With DD-PBE0 on HSE06 geometries, we obtain for a defect pair of Fe replacing Ga and Si replacing Ga in monoclinic gallium(III) oxide (charge +1, spin 5/2, on the Ga site with 4 O at a mean 1.84 Å and the Ga site with 6 O at a mean 2.00 Å, about Cs symmetry, nucleus: Ga with 4 O at 1.83 to 1.86 Å, 3.28 Å from the atom with the most spin, mean of 2 alike) a ⁶⁹Ga quadrupole coupling constant of 13.4 MHz and a local spin population from Voronoi analysis of 0.005 electrons.
With r2SCAN, we obtain for interstitial H close to the interface of HfO2 on the Ga-terminated (001) surface of GaAs (2.5 Å into the GaAs from interface 2, the lower cation-terminated (001) face of GaAs against HfO2, bonded to 1 As at charge +1, bonded to 1 Ga at charge -1) (remark: one site in one model; shallow levels aren't counted; its depth differs with its charge) a stable charge state q at E_F = E_V (GaAs) of 1 e and a lowest-energy charge state with the Fermi level at the GaAs CBM of -1 e.
With rev-vdW-DF2, we obtain for an ordered monolayer of the thiol C10H5F17S (R-SH → RS* + H*, R = 1H,1H,2H,2H-perfluorodecyl, H* on a surface anion) on bare AlN(10-10) surface (remark: this kind of calculation missed its lab check; at one density or more, a packing with broken molecules is lower, so the layer may not last) a most stable coverage by energy per molecule (among 2.16, 2.59 and 3.24) of 2.16 molecules/nm².
With r2SCAN+rVV10 on r2SCAN geometries, we obtain for the recoil ejection of Br from the surface of pristine Mo(110) after an uptake of 10.7 Br atoms nm⁻² (kick along the outward normal to the Br atom, which has 1 Br-Mo bond to the surface and is outermost, 0.84 nm² cell at 0 K) (remark: the same calculation in r2SCAN missed its lab check on differences between elements' cohesive energies) a single-point removal energy of neutral Br with no geometry optimization of 2.77 eV.
With r2SCAN ΔSCF on r2SCAN+rVV10 geometries, we obtain for an I atom (bonded to Ti, and to Ir of the surface) of intact adsorbed TiI4 on (2×2)-O_fcc/Ir(111) at θ_O = 0.25 (coverage 0.98 per nm²) (remark: not checked against measurements; at best metastable, as a reacted form is lower; a bond of the surface opens) a core-level I 3d5/2 binding-energy shift (relative to I bonded to Ti in gaseous titanium tetraiodide, after adding the adsorbate-free surface's work function) of -1.67 eV, an initial-state part of the I 3d5/2 shift (relative to I bonded to Ti in gaseous titanium tetraiodide, after adding the adsorbate-free surface's work function) of 0.54 eV and a final-state (screening) part of the I 3d5/2 shift (relative to I bonded to Ti in gaseous titanium tetraiodide, after adding the adsorbate-free surface's work function) of -2.21 eV.
Calculations on an O atom (bonded to 1 Ga and 2 Zn; to 1 Ga and 3 Zn without the defect; 2.23 Å from the defect) at an O vacancy (charge +2; the missing O was bonded to 2 Ga and 2 Zn; nearest metals Ga at 1.9 Å, Zn at 2.4 Å, Ga at 2.4 Å, Zn at 2.5 Å and Zn at 3.6 Å) in amorphous oxide with a metal composition of In:Ga:Zn = 2:1:3 with r2SCAN (remark: not checked against measurements; a learned potential made the glass; includes a lasting rearrangement of the glass; without the cell's charged background, about 0.2 eV higher per unit of positive charge; with the core hole its sign may differ) yield an initial-state contribution to the O 1s binding energy shift from the average over O atoms in the defect-free film of -0.34 eV and an O 1s binding energy shift without final-state effects, relative to the same atom in the absence of the defect of -0.03 eV.
With ωB97X-D3(BJ), we obtain for the transition state of the gas-phase protolysis SiH(CH3)3 + CH3C(O)OH → Si(CH3)3(OC(CH3)(O)) + H2 (singlet path) a r(Si–H) for the bond being broken of 1.74 angstrom, a MBO(Si–H) for the breaking bond of 0.44, a r(H–O) for the bond being broken of 1.31 angstrom, a MBO(H–O) for the breaking bond of 0.34, a r(Si–O) for the bond being formed of 1.95 angstrom and a Mayer bond order (MBO) of the Si–O bond being formed of 0.65.
With DD-PBE0 on HSE06 geometries, we obtain for Co on Si's site in 3C-SiC (F-43m) (3C polytype, charge 0, spin 1/2, about Cs symmetry) a total spin-up minus spin-down population of the C atoms of -0.10 electrons, a total spin-up minus spin-down population of the Co atoms of 1.02 electrons and a total spin-up minus spin-down population of the Si atoms of 0.08 electrons.
Calculations on the reaction NH3(g) + CH3* → NH2* + CH4(g) (exchange with a surface group; the molecule's H atom bonds to the surface group's C atom, and the rest of the molecule stays on the surface) at a surface In atom on otherwise uncovered (11-20) surface of InN (a neighbouring N bears H, 1.40 nm² cell) with r2SCAN+rVV10 yield a d(H–C) at the TS (bond formed) of 1.31 angstrom, a d(N–H) at the TS (bond cleaved) of 1.51 angstrom, a d(In–C) at the TS (bond cleaved) of 2.40 angstrom and a minimum possible magnitude of the imaginary frequency at the saddle point of 1097 cm-1.
With rev-vdW-DF2, we obtain for MgCp2 adsorbed on bare cubic TaN(100), distorted (coverage 0.65 per nm², intact) (remark: partly dissociated, with a bond stretched by over 18%; the thin slab distorts; the surface is metastable, as it has a lower form) a closest bonding distance of adsorbate C to surface Ta of 2.30 angstrom.
Calculations on an O atom (neighbours Ga at 1.88 Å (which has 4 O), Ga at 1.99 Å (4 O), In at 2.21 Å (4 O); 5.85 Å from the defect) at an O vacancy holding one H (charge 0; as H on metal; the missing O was bonded to 4 In; nearest metals In at 2.0 Å, In at 2.3 Å, In at 2.4 Å, Ga at 3.4 Å and Ga at 3.6 Å) in a-InGaO (In:Ga = 1:2) with HSE06 on r2SCAN geometries (remark: not checked against measurements; a learned potential made the glass; it may ionize in a larger cell; this form is never the stable one in HSE06) yield a ¹⁷O isotropic hyperfine coupling constant of -123 MHz, a principal ¹⁷O hyperfine coupling constant of smallest magnitude of -118 MHz, an intermediate-magnitude principal component of the oxygen-17 hyperfine interaction of -119 MHz and a principal ¹⁷O HFCC (largest in magnitude) of -132 MHz.
With harmonic transition-state theory on RPBE//rev-vdW-DF2, we obtain for the dissociation of adsorbed Ni(CH2CHCH2)2 into adsorbed Ni(CH2CHCH2)(CH2CHCH) and H on CH3-precovered Ni/Si-terminated NiSi(111) (5.2 CH3/nm²) (1.16 nm² cell) (remark: the surface itself rearranges; the layer rearranges into a higher form than its reference, and a lower one may exist; may be too fast, as any rise to the separated fragments isn't counted) a decadic logarithm of the reactive sticking coefficient at 300 °C in the absence of blocking by the layer of -36.6.
With r2SCAN, we obtain for Ga replacing Ti at the peak of the γ-surface path for a 1/3[-12-10] displacement on (10-10) in hexagonal titanium (P6_3/mmc) (remark: this method probably overstates the magnetism) a nearest-neighbour distance of Ga at the site closest to the fault plane of 2.747 angstrom and a d_NN(Ga) far from the fault of 2.825 angstrom.
With r2SCAN molecular dynamics, we obtain for a recoiling As atom in AlAs (F-43m) (bonded to 4 Al, 144-atom cell at 0 K, kicked along [0.75 0.4 1], 54° from pointing at a bonded neighbour, on a line that passes 1.4 Å from the As atom 3.8 Å ahead, one trajectory after a recoil of 17.2 eV) a primary knock-on atom (PKA) kinetic energy E_k at a simulation time of 674.3 fs of 0.04 eV.
Calculations on an O atom (bonded to 2 In and 2 Ga at 1.85 to 2.33 Å) in amorphous oxide with a metal composition of In:Ga:Zn = 3:1:1 (defect-free, quenched sample 8) with r2SCAN with semicore states (remark: such values missed their lab check; a learned potential made the glass) yield a ¹⁷O QCC (C_Q) of 1.98 MHz.
With r2SCAN+rVV10, we obtain for the GaN(0001) surface precovered with 3/4 ML OH and 1/4 ML H2O atop Ga, with 1.0 HF per nm² then adsorbed (1.05 nm² cell) (remark: a rebuilt layer, which a real surface needn't reach; the polar slab has an unscreened field; the starting surface has a lower form) a ⟨q_Bader⟩ before modification, surface N sites taking up 1 added H of -1.66 e, a ⟨q_Bader⟩ after modification, surface N coordinated by 1 added H of -1.49 e, a mean d(N–Ga) of intact back bonds, pre-modification, surface N receiving 1 added H of 1.937 angstrom and a mean N–Ga back-bond length after modification, intact back bonds of surface N bonded to 1 added H of 1.943 angstrom.